crystal & space group & method & remark & excess enthalpy over a mechanical mixture of Cmc21 Cu2GeSe3 and Cmc21 Cu2GeTe3 [meV per atom] \\
\hline
Cu2GeTeSe2 & Cmc21, orthorhombic & AM05 & doubtful: it includes the strain energy of another functional's geometry & 2.477 \\